We ran RPBE ΔSCF on r2SCAN+rVV10 geometries on a surface Ni atom (bonded to 4 Si, and to S of the adsorbate; level with the adsorbate-free surface's top heavy atom) beside adsorbed atomic S on clean NiSi(010) surface (indexed in Pnma with b as the shortest axis) (coverage 0.89 × 10¹⁴ cm⁻²) (remark: its lab check passed, but had no case like this; the thin slab distorts; the surface is metastable, as it has a lower form; its calibration, in a metal, may not carry over; a bond of the surface opens) and found that its Ni 2p3/2 core-electron binding energy (CEBE) from E_F on a scale anchored to one measured line is 852.97 eV.